Simulation summary

Within r²SCAN, an O atom (bonded to 3 In and 1 Zn at 1.94 to 2.39 Å) in amorphous InGaZnO4 (cooled at 3 K/ps) (defect-free, quenched sample 7) (remark: such values missed their lab check; a learned potential made the glass) is found to have a C_Q(¹⁷O) of 2.34 MHz and an asymmetry ηQ of the quadrupole coupling tensor of 0.54.
An O atom (bonded to 3 In and 1 Zn; 3.53 Å from the defect) at interstitial H (charge +1; as a hydroxyl; nearest metals Zn at 2.6 Å, In at 2.7 Å, Zn at 2.8 Å, In at 2.9 Å and In at 3.2 Å) in a-InZnO (In:Zn = 5:1) was studied in LAK on r2SCAN geometries (remark: such values missed their lab check; a learned potential made the glass), where its C_Q(¹⁷O) equals 4.68 MHz.